{"formula": "low-density a-InGaZnO4 model with ρ = 5.24 g·cm⁻³", "case": "Ga atom (bonded to 4 O; 3.33 Å from the defect) at an O vacancy holding one H (charge +1; as H on metal; the missing O was bonded to 1 In, 1 Ga and 1 Zn; nearest metals Zn at 1.8 Å, In at 2.0 Å, Ga at 2.8 Å, Zn at 3.0 Å and Zn at 3.3 Å)", "xc": "r²SCAN", "remark": "such values missed their lab check; a learned potential made the glass; the structure isn't a minimum in HSE06", "⁷¹Ga NMR quadrupolar coupling parameter C_Q [MHz]": 13.5, "quadrupole asymmetry parameter η": 0.60}